Calculated properties

Q: What does r²SCAN+rVV10//rev-vdW-DF2 give for TiBr4 adsorbed on Al-terminated γ-TiAl(110) precovered with 7.3 Br per nm² (lateral cell area: 1.37 nm²) (remark: the same calculation in rev-vdW-DF2 missed its lab check on clean surfaces; the surface itself rearranges; an adsorbed state may be short-lived; the layer has a lower arrangement that the search missed; may include a further rebuilding of the surface; the slab's lower magnetic state isn't used)?
A: The energy of adsorption (negative = exothermic) is -0.55 eV.

Task: estimate the r²SCAN+rVV10//rev-vdW-DF2 result for Al(acac)Cl2 adsorbed on Al-terminated Ni2Al3(10-11) (acac: acetylacetonate) (remark: the same calculation in rev-vdW-DF2 missed its lab check).
Answer: energy of adsorption (negative = exothermic) -3.06 eV and reaction energy of formation from solid aluminum and the gases CH4, H2O, HCl and H2 -1.49 eV